| Formula | Symmetry | Case | Method | Remark | Result |
|---|---|---|---|---|---|
| gaseous InHMe2 | - | name: hydridodimethylindium | binary-encounter-Bethe (BEB) theory on G0W0 levels//ωB97X-D3(BJ) | this method missed its lab check | maximum total EI cross section 11.6 Å² |
| an isolated pair of neutral Re and Tl atoms | - | lowest electronic state found, relative to the separate atoms | scalar-relativistic Hartree-Fock | not checked against measurements; lacks spin-orbit coupling, which matters here | E_int at R = 2 Å 6.984 eV; E_int at R = 2.2 Å 3.368 eV; E_int at R = 2.4 Å 1.512 eV; E_int at R = 2.6 Å 0.538 eV |
| reaction Ru(CO)4* → Ru(CO)3* + CO* on Ru/Si-terminated CsCl-type RuSi(110) precovered with 5.1 Cl per nm² | - | 0.97 nm² surface supercell | harmonic transition-state theory on RPBE//rev-vdW-DF2 | the layer rearranges into a higher form than its reference, and a lower one may exist; the barrier may be too high, as the path starts above the reactants' lowest state; the saddle has no imaginary mode on a rigid slab; may be too fast, as any rise to the separated fragments isn't counted | log10 kf(200 °C) in s⁻¹ 3.2; log10 kf(300 °C) in s⁻¹ 4.8; log10 kf(400 °C) in s⁻¹ 5.9 |
| gas-phase ligand exchange between TaHCl4 and AlH3 to form TaH2Cl3 and AlH2Cl | - | - | ωB97X-D3(BJ) | - | reaction entropy change ΔS at 298 K and a pressure of 1 bar 16.7 J/(mol K); ΔZPE_rxn 5.4 kJ/mol |
| β-Si3N4 (0001) surface with NH2 and NH densities of 6.0 and 6.0 nm⁻², respectively | - | reaction N-WCl4* + NH3 + NH3 → N-WCl3(NH2)* + NH3·HCl (co-reactant's ligand exchange; following N-H* + WCl5 → N-WCl4* + HCl; the grafted W is bonded to one N of the surface; one surface proton has also moved), surface cell area 1.50 nm² | r2SCAN+rVV10 | - | zero-point vibrational energy (ZPVE) correction to the barrier height, measured from the adsorbed state -0.01 eV; ZPE(TS) − ZPE(separated reactants) 0.19 eV; zero-point correction to the co-adsorption energy of both molecules before reaction 0.20 eV |
| interstitial O near the interface of amorphous HfO2 on amorphous SiO2 | - | 2.1 Å into the amorphous HfO2 from interface 2, bonded to 1 Hf + 1 Si at charge 0, bonded to 2 Hf + 1 Si at charge -2 | TASK | one site in one model; shallow levels aren't counted; the defect moves or rebonds away from this site; its depth differs with its charge | stable charge state at the VBM of amorphous HfO2 0.00 e; stable charge state at the CBM of amorphous HfO2 -2 e |
| F on O's site in amorphous In-Ga oxide (In:Ga = 1:5) | - | mean over sites | HSE06 + transition-state theory with r2SCAN prefactors | a learned potential made the glass; not checked against measurements; a lower hop is often missed; one hop doesn't show how mobile it is | log₁₀(k/s⁻¹) for the lowest-barrier F hop to another site, q = +1, 100 °C -5.8; log₁₀(k/s⁻¹) for the lowest-barrier F hop to another site, q = +1, 250 °C -0.4; log₁₀(k/s⁻¹) for the lowest-barrier F hop to another site, q = +1, 400 °C 2.6 |
| cubic Y2O3 | Ia-3, #206 | Mn interstitial migration, path: the lowest for long-range travel, charge +2 | r²SCAN | a rival form or path lies close; the supercell may bias an open shell's anisotropy; not checked against measurements | minimum ∂Em/∂ε_biax over orientations, (001) plane, tensile strain positive -28 meV/%; dE_m/dε for in-plane biaxial strain, (001) plane (ε > 0 in tension, max. over orientations) 39 meV/%; min. dE_m/dε over orientations (uniaxial stress ∥ [110], tensile ε > 0) -58 meV/%; highest change in migration barrier per unit tensile strain over all orientations, uniaxial stress along [110] 67 meV/% |